Computed values

* BeMgCsI5 in P1: TASK calculated direct gap E_g,dir 6.427 eV
* Hg2La3 in I4/mmm: HSE06 min. optical phonon freq. at Γ (imag. as negative) 37.93 cm^-1